Relaxed structures from a DFT study of interstitial Zn at the As core of the 90° Shockley partial in AlAs (F-43m)

They can include metastable forms and reference structures, such as a clean host or a free molecule. Learned potentials proposed many of the starting structures, and made any amorphous part.

The defect in the dipole's cell (Al288As288Zn, charge -2), relaxed in r2SCAN:
577
Lattice="19.6482 -19.728 0.0167 22.0094 19.728 -0.0284 0 0 16.0645" pbc="T T T"
As 20.467 -16.86 0.022
Al 22.76 -16.026 0.019
As 15.699 -13.555 0.012
As 22.654 -13.564 0.01
Al 18.024 -12.734 0.012
As 10.988 -10.285 0.015
As 17.982 -10.272 0.008
Al 20.304 -9.452 0.005
As 20.324 -6.993 0.007
Al 15.7 -6.153 0.001
Al 22.644 -6.166 0.003
Al 29.529 -6.204 0.004
Al 8.608 -6.136 0.012
As 8.515 -3.679 0.017
As 15.819 -3.696 -0.001
As 22.744 -3.708 0.007
Al 3.825 -2.88 0.014
Al 18.175 -2.872 0.009
As 18.523 -0.428 0.007
As 25.353 -0.42 -0.004
As 38.338 -0.436 -0.003
Al 1.156 0.412 0.047
Al 7.942 0.398 0.038
Al 20.834 0.425 0.014
As 35.512 2.836 0.019
As 21.197 2.873 0
Al 30.623 3.578 0.035
Al 23.538 3.698 -0.003
Al 37.829 3.712 -0.002
Al 16.701 3.768 -0.003
As 30.658 6.075 0.002
As 16.762 6.213 -0.005
As 23.646 6.16 -0.004
Al 32.991 6.948 -0.009
Al 19.064 7.006 -0.006
Al 25.98 6.968 -0.006
As 26.008 9.434 -0.009
As 19.07 9.461 -0.006
Al 14.464 10.227 0.003
Al 21.378 10.269 -0.009
Al 28.337 10.251 -0.01
As 14.435 12.667 0.03
As 21.328 12.729 -0.012
As 28.303 12.721 -0.017
Al 16.724 13.494 -0.016
Al 23.639 13.545 -0.013
As 23.525 16.006 -0.016
Al 18.901 16.825 -0.014
Al 31.891 -3.027 0.135
As 3.481 -0.429 0.089
Al 13.964 0.626 0.25
As 32.45 -0.625 0.593
Al 11.646 0.613 1.361
As 34.729 -0.609 1.768
As 12.242 -3.582 1.859
As 28.725 -0.464 1.877
As 10.978 2.941 1.922
As 17.013 -16.848 2.021
Al 19.32 -16.016 2.025
As 19.193 -13.559 2.017
As 26.081 -13.529 1.99
Al 14.486 -12.768 2.017
Al 21.503 -12.737 2.014
As 14.476 -10.285 2.011
As 21.457 -10.28 2.01
As 28.342 -10.279 1.993
Al 16.812 -9.452 2.016
Al 30.655 -9.518 1.997
Al 9.829 -9.412 2.024
Al 23.763 -9.448 2.01
As 30.634 -7.089 1.997
As 16.841 -6.983 2.021
As 23.778 -6.995 2.007
As 9.836 -6.918 2.018
Al 19.178 -6.164 2.016
Al 26.088 -6.183 2
Al 12.182 -6.067 1.951
As 5.041 -3.691 2.027
As 19.293 -3.702 2.024
As 26.163 -3.728 1.992
Al 35.136 -3.034 1.994
Al 21.632 -2.867 2.016
Al 28.471 -2.928 1.988
Al 14.678 -2.817 1.989
As 21.933 -0.414 2.025
Al 17.51 0.416 2.044
Al 24.273 0.421 2.012
Al 39.366 0.426 2.015
As 4.252 2.861 2.004
As 17.777 2.876 2.009
As 24.684 2.868 2.011
Al 34.205 3.573 2.001
Al 20.088 3.705 2.021
Al 27.055 3.673 2.003
Al 6.51 3.753 1.963
Al 13.245 3.803 1.969
As 27.146 6.142 2.008
As 34.158 6.074 1.994
As 13.306 6.239 1.998
As 20.189 6.168 2.009
Al 29.496 6.939 2.016
Al 8.728 7.012 1.955
Al 15.614 6.999 2.007
Al 22.508 6.98 2.015
As 15.614 9.444 2.016
As 22.532 9.445 2.006
As 29.52 9.429 2.003
Al 17.912 10.26 2.007
Al 24.854 10.26 2.009
As 17.866 12.714 2.009
As 24.819 12.729 2
Al 20.161 13.539 2
Al 27.139 13.57 1.999
As 20.046 15.997 1.998
Al 22.336 16.835 1.992
As 22.031 19.293 2.009
Al 32.929 -6.314 2.076
Al 7.361 -2.802 2.06
As 15.242 -0.422 2.066
Al 4.679 0.416 2.066
As 31.768 2.763 2.079
As 32.883 -3.887 2.165
As 7.052 -0.351 2.185
Al 30.994 0.396 2.273
As 11.781 -0.391 3.672
Al 11.191 -2.763 3.928
As 38.125 -0.424 3.942
Al 27.67 0.401 3.89
Al 35.727 0.401 3.92
As 20.474 -16.859 4.027
Al 22.769 -16.028 4.029
As 15.696 -13.567 4.018
As 22.647 -13.573 4.021
Al 18.021 -12.742 4.021
Al 24.943 -12.745 4.013
As 10.995 -10.278 4.026
As 17.984 -10.28 4.018
As 24.888 -10.297 4.013
Al 20.305 -9.457 4.018
Al 27.19 -9.495 4.004
Al 13.317 -9.404 4.01
As 27.17 -7.061 4.009
As 20.331 -6.998 4.016
As 13.328 -6.915 3.991
Al 29.482 -6.334 4.002
Al 22.647 -6.163 4.014
Al 15.684 -6.124 4.026
Al 8.682 -6.02 4.03
As 29.456 -3.922 3.984
As 36.255 -3.751 4.045
As 15.773 -3.657 4.037
As 22.755 -3.708 4.013
As 8.711 -3.504 4.039
Al 3.806 -2.889 4.026
Al 18.152 -2.853 4.028
Al 25.079 -2.883 4.005
As 3.476 -0.434 4.023
As 25.359 -0.428 4.018
Al 1.163 0.415 4.012
Al 14.073 0.397 4.039
As 28.234 2.819 4.01
As 14.33 2.871 3.965
As 21.224 2.871 4.028
As 35.485 2.854 3.982
As 7.58 3.01 3.998
Al 16.632 3.692 4.008
Al 23.574 3.681 4.049
Al 37.821 3.697 3.981
Al 9.878 3.786 3.954
As 30.661 6.105 4.045
As 9.87 6.23 3.958
As 16.731 6.152 4.012
As 23.667 6.152 4.024
Al 12.166 7.024 4.003
Al 19.036 6.976 4.017
Al 26.006 6.956 4.037
Al 33.002 6.958 4.005
As 19.057 9.437 4.015
As 26.037 9.438 4.018
As 12.152 9.459 4.007
Al 14.463 10.227 4.031
Al 21.365 10.258 4.013
Al 28.364 10.293 4.012
As 21.322 12.719 4.007
As 28.364 12.784 4.002
Al 16.708 13.52 4.02
Al 23.63 13.539 4.005
As 23.512 15.999 3.998
Al 18.868 16.848 3.989
Al 31.686 -3.058 4.147
As 18.524 -0.409 4.093
Al 20.862 0.42 4.06
Al 30.641 3.621 4.079
As 14.432 12.664 4.064
Al 8.061 0.612 4.279
As 31.172 -0.645 4.524
Al 10.375 0.607 5.391
As 28.938 -0.635 5.702
Al 39.332 0.421 5.947
As 10.993 2.94 5.941
As 16.995 -16.849 6.017
Al 19.309 -16.027 6.028
As 19.187 -13.567 6.03
As 26.076 -13.53 6.036
Al 14.538 -12.715 6.026
Al 21.497 -12.748 6.029
As 21.447 -10.29 6.027
As 28.341 -10.279 6.013
As 14.501 -10.246 6.014
Al 23.752 -9.463 6.019
Al 30.648 -9.491 6.032
Al 9.835 -9.409 6.034
Al 16.832 -9.438 6.025
As 30.62 -7.056 6.039
As 16.857 -6.978 6.019
As 23.757 -7.014 6.023
As 9.838 -6.917 6.034
Al 19.19 -6.163 6.024
Al 26.065 -6.209 6.018
Al 12.182 -6.063 6.018
As 26.101 -3.766 6.027
As 5.017 -3.72 6.025
As 19.305 -3.708 6.018
As 12.234 -3.576 6.021
Al 28.412 -3.044 5.988
Al 21.641 -2.873 6.027
Al 35.081 -2.911 6.038
Al 7.325 -2.821 6.031
As 21.995 -0.431 6.029
As 34.804 -0.446 5.991
As 24.736 2.824 6.047
As 4.236 2.867 6.028
As 17.749 2.869 6.023
As 32.001 2.852 6.048
Al 13.278 3.738 5.982
Al 20.075 3.689 6.028
Al 34.319 3.711 6.01
Al 6.506 3.751 6.032
As 27.175 6.089 6.046
As 13.298 6.192 6
As 20.182 6.155 6.024
As 34.226 6.177 6.008
Al 8.728 7.008 5.977
Al 15.603 6.98 6.02
Al 22.502 6.971 6.026
As 15.615 9.426 6.03
As 22.528 9.437 6.02
As 29.523 9.438 6.026
Al 17.909 10.26 6.021
Al 24.85 10.251 6.021
As 17.868 12.717 6.022
As 24.809 12.716 6.011
Al 20.159 13.554 6.009
Al 27.127 13.55 6.007
As 20.043 16.017 5.994
Al 22.335 16.848 5.997
As 22.035 19.309 5.978
Al 32.912 -6.253 6.075
As 32.843 -3.808 6.135
Al 14.643 -2.791 6.065
As 6.767 -0.42 6.106
Al 4.5 0.405 6.067
Al 17.343 0.424 6.083
Al 24.35 0.352 6.11
Al 27.125 3.594 6.062
Al 29.506 6.952 6.054
As 14.959 -0.343 6.189
Al 32.514 0.427 6.24
As 10.229 -0.409 7.684
Al 10.831 -2.791 7.938
Al 35.994 0.453 7.942
As 20.453 -16.861 8.043
Al 22.75 -16.032 8.046
As 22.644 -13.573 8.04
As 15.716 -13.538 8.038
Al 18.035 -12.728 8.041
Al 24.931 -12.712 8.03
As 17.985 -10.267 8.039
As 24.888 -10.27 8.031
As 11.011 -10.242 8.046
Al 20.304 -9.456 8.037
Al 27.196 -9.474 8.02
Al 13.342 -9.412 8.028
As 20.317 -7 8.038
As 27.179 -7.036 8.032
As 13.365 -6.943 8.006
Al 22.634 -6.179 8.035
Al 29.479 -6.248 8.044
Al 8.61 -6.137 8.048
Al 15.712 -6.141 8.03
As 15.83 -3.687 8.027
As 22.729 -3.733 8.033
As 36.26 -3.73 8.028
Al 3.823 -2.876 8.041
Al 18.188 -2.868 8.033
Al 25.027 -2.836 8.03
As 25.601 -0.488 7.979
As 18.55 -0.427 8.026
As 38.299 -0.414 7.98
Al 1.135 0.411 8.045
Al 20.876 0.406 8.02
Al 29.144 0.379 8.002
As 28.479 2.785 8.02
As 7.643 2.875 8.013
As 21.22 2.862 8.03
As 35.532 2.893 8.011
As 14.411 3.022 8.017
Al 23.574 3.673 8.034
Al 37.847 3.727 8.007
Al 9.895 3.773 7.953
Al 16.697 3.766 8.032
As 23.658 6.142 8.032
As 9.865 6.217 7.982
As 16.761 6.21 8.033
Al 25.998 6.938 8.037
Al 12.167 7.003 8.009
Al 19.059 7.009 8.03
Al 33.048 7.005 8.026
As 12.154 9.445 8.018
As 26.017 9.413 8.029
As 19.07 9.463 8.029
Al 14.461 10.232 8.031
Al 28.34 10.25 8.037
Al 21.375 10.277 8.024
As 14.433 12.673 8.042
As 21.328 12.738 8.017
As 28.305 12.72 8.023
Al 16.708 13.54 8.022
Al 23.638 13.555 8.016
As 23.522 16.015 8.006
Al 18.883 16.85 7.999
As 29.452 -3.813 8.051
As 8.516 -3.679 8.051
Al 31.69 -2.916 8.112
As 3.466 -0.426 8.105
Al 7.943 0.399 8.073
Al 30.813 3.655 8.076
As 30.734 6.132 8.051
As 31.491 -0.45 8.236
Al 13.961 0.627 8.285
Al 11.646 0.615 9.397
As 12.246 -3.581 9.892
Al 24.358 0.338 9.901
As 17.002 -16.84 10.049
As 19.191 -13.563 10.05
As 26.082 -13.524 10.023
Al 21.499 -12.748 10.048
As 21.445 -10.295 10.046
As 28.345 -10.265 10.027
As 14.503 -10.242 10.045
Al 23.748 -9.474 10.046
Al 30.654 -9.481 10.04
As 23.741 -7.032 10.047
As 30.635 -7.043 10.044
Al 19.184 -6.157 10.049
Al 26.043 -6.233 10.046
Al 12.185 -6.065 9.985
As 26.054 -3.809 10.04
Al 21.633 -2.868 10.037
Al 35.126 -2.882 10.033
Al 14.684 -2.816 10.018
As 28.229 -0.572 10.035
As 21.97 -0.424 10.03
As 34.985 -0.413 9.955
Al 39.378 0.435 10.006
As 24.749 2.809 10.015
As 4.245 2.864 10.034
As 10.976 2.943 9.957
As 17.777 2.872 10.037
Al 27.152 3.563 10.013
Al 20.089 3.697 10.036
Al 6.506 3.756 9.996
Al 13.243 3.806 10.002
As 27.184 6.066 10.02
As 13.304 6.243 10.032
As 20.189 6.161 10.035
As 34.237 6.176 10.033
Al 8.729 7.023 9.99
Al 15.611 7.005 10.039
Al 22.506 6.98 10.033
As 22.531 9.447 10.031
As 29.53 9.411 10.043
As 15.613 9.451 10.043
Al 17.909 10.272 10.034
Al 24.852 10.265 10.029
As 17.864 12.728 10.029
As 24.817 12.734 10.026
Al 20.158 13.554 10.023
Al 27.136 13.575 10.031
As 20.043 16.012 10.01
Al 22.334 16.842 10.013
As 22.039 19.3 10.016
Al 19.311 -16.021 10.054
Al 14.547 -12.711 10.055
Al 9.834 -9.413 10.063
Al 16.833 -9.429 10.05
As 16.849 -6.966 10.054
As 9.839 -6.918 10.054
Al 32.93 -6.241 10.051
As 32.887 -3.802 10.051
As 5.037 -3.686 10.058
As 19.295 -3.699 10.056
Al 28.329 -2.996 10.058
Al 7.359 -2.8 10.092
As 15.249 -0.422 10.093
Al 4.665 0.418 10.09
Al 17.522 0.41 10.062
Al 32.687 0.413 10.139
As 32.038 2.82 10.102
Al 34.349 3.711 10.052
Al 29.522 6.912 10.061
As 7.042 -0.349 10.214
Zn 29.902 -0.49 11.708
As 11.785 -0.392 11.705
Al 24.948 -12.737 12.049
As 24.902 -10.286 12.05
Al 27.206 -9.47 12.042
Al 13.318 -9.406 12.047
As 27.199 -7.031 12.049
As 13.327 -6.916 12.026
As 36.273 -3.726 12.037
Al 11.191 -2.763 11.96
As 38.318 -0.411 12.03
Al 1.154 0.417 12.041
Al 36.004 0.44 11.993
As 14.332 2.869 11.994
As 21.226 2.865 12.039
As 7.578 3.014 12.031
Al 16.632 3.692 12.034
Al 23.578 3.669 12.011
Al 37.852 3.719 12.042
Al 9.877 3.793 11.986
As 23.668 6.144 12.03
As 9.872 6.238 11.992
As 16.73 6.154 12.041
Al 33.01 6.944 12.044
Al 12.167 7.035 12.034
Al 19.036 6.975 12.039
Al 26.006 6.953 12.013
As 19.057 9.436 12.036
As 26.036 9.437 12.027
As 12.156 9.473 12.037
Al 14.462 10.259 12.046
Al 21.363 10.262 12.036
Al 28.364 10.291 12.037
As 21.318 12.723 12.031
As 28.363 12.783 12.033
Al 16.713 13.545 12.036
Al 23.627 13.544 12.031
As 23.506 16.004 12.024
Al 18.897 16.853 12.022
As 20.465 -16.856 12.063
Al 22.764 -16.027 12.063
As 22.651 -13.57 12.056
As 15.72 -13.548 12.061
Al 18.037 -12.732 12.061
As 10.996 -10.288 12.065
As 17.989 -10.273 12.055
Al 20.307 -9.458 12.055
As 20.321 -7.002 12.055
Al 22.634 -6.174 12.054
Al 29.503 -6.237 12.054
Al 15.684 -6.124 12.06
Al 8.681 -6.021 12.064
As 29.516 -3.797 12.053
As 15.773 -3.657 12.071
As 22.721 -3.723 12.057
As 8.71 -3.504 12.071
Al 31.839 -3.053 12.109
Al 3.8 -2.885 12.056
Al 18.153 -2.854 12.058
Al 25.04 -2.913 12.063
As 25.188 -0.453 12.068
As 3.47 -0.43 12.052
As 18.53 -0.411 12.115
Al 14.079 0.395 12.068
Al 20.871 0.413 12.053
As 28.254 2.769 12.072
As 35.539 2.88 12.057
Al 30.722 3.489 12.107
As 30.687 6.015 12.07
As 14.43 12.704 12.051
As 32.125 -0.648 12.236
Al 27.458 0.384 12.17
Al 8.057 0.614 12.308
Al 10.374 0.607 13.419
As 28.349 -10.27 14.048
As 28.835 -0.504 14.032
As 35.01 -0.433 14.027
Al 39.411 0.429 14.042
As 10.994 2.939 13.97
As 17.751 2.869 14.049
Al 13.28 3.736 14.011
Al 20.076 3.688 14.042
Al 27.058 3.683 14.038
As 27.145 6.149 14.043
As 13.302 6.19 14.026
As 20.182 6.154 14.047
Al 29.5 6.928 14.049
Al 8.731 7.015 14.011
Al 15.603 6.991 14.046
Al 22.504 6.968 14.037
As 22.526 9.435 14.042
As 29.522 9.421 14.045
Al 17.911 10.255 14.043
Al 24.847 10.25 14.036
As 17.871 12.708 14.034
As 24.806 12.717 14.036
Al 20.163 13.547 14.042
Al 27.124 13.553 14.034
As 20.052 16.007 14.033
Al 22.344 16.842 14.039
As 22.089 19.307 14.046
As 17.006 -16.848 14.083
Al 19.316 -16.022 14.077
As 19.194 -13.562 14.071
As 26.08 -13.525 14.071
Al 14.524 -12.732 14.063
Al 21.504 -12.742 14.067
As 14.491 -10.26 14.051
As 21.455 -10.284 14.063
Al 23.76 -9.454 14.054
Al 30.654 -9.475 14.061
Al 9.829 -9.419 14.067
Al 16.824 -9.445 14.06
As 16.848 -6.985 14.056
As 23.77 -7.004 14.059
As 30.643 -7.038 14.064
As 9.835 -6.924 14.068
Al 32.948 -6.267 14.101
Al 19.181 -6.167 14.061
Al 26.08 -6.197 14.057
Al 12.179 -6.068 14.053
As 26.149 -3.757 14.064
As 32.924 -3.835 14.141
As 5.012 -3.717 14.055
As 19.289 -3.712 14.06
As 12.233 -3.58 14.054
Al 21.622 -2.879 14.064
Al 28.431 -2.893 14.056
Al 35.155 -2.905 14.057
Al 7.322 -2.819 14.061
Al 14.641 -2.793 14.097
As 6.763 -0.418 14.137
As 21.912 -0.428 14.084
Al 4.494 0.406 14.101
Al 17.348 0.423 14.108
Al 24.21 0.425 14.088
As 4.236 2.868 14.061
As 24.686 2.865 14.052
Al 34.309 3.667 14.074
Al 6.505 3.754 14.064
As 34.211 6.139 14.055
As 15.609 9.442 14.05
As 14.964 -0.346 14.219
As 31.978 2.763 14.159
Al 32.698 0.389 14.352
As 10.229 -0.409 15.712
Al 27.684 0.412 15.935
As 13.353 -6.964 16.04
As 36.29 -3.789 16.048
Al 10.829 -2.791 15.969
Al 36.038 0.403 16.018
As 28.206 2.84 16.045
As 7.644 2.874 16.043
As 14.415 3.022 16.047
Al 9.897 3.77 15.983
As 9.867 6.213 16.012
Al 12.171 6.995 16.035
As 12.159 9.434 16.039
Al 24.94 -12.699 16.065
As 24.905 -10.253 16.064
Al 27.214 -9.452 16.055
Al 13.32 -9.439 16.062
As 27.223 -7.004 16.062
As 29.573 -3.75 16.056
Al 25.063 -2.874 16.055
